| crystal | symmetry | case | method | calculated Eg [eV] |
|---|---|---|---|---|
| NbWMo6 | Pmmm | - | PBEsol | 0.00 |
| CrSeTe | P3m1 | - | PBEsol | 0.00 |
| B1 MgS | - | - | AM05 | 2.73 |
| LiMnPO4 | Pnma | +2.4% biaxial strain in the (001) plane, other dimensions held | PBE | 2.25 |